Calculated properties

amorphous InGaZnO4 (cooled at 270 K/ps), O atom (bonded to 1 In and 2 Zn at 1.84 to 2.03 Å), defect-free, quenched sample 3 by HSE06 on r²SCAN geometries (remark: such values missed their lab check; a learned potential made the glass) → ¹⁷O quadrupolar coupling constant C_Q 4.26 MHz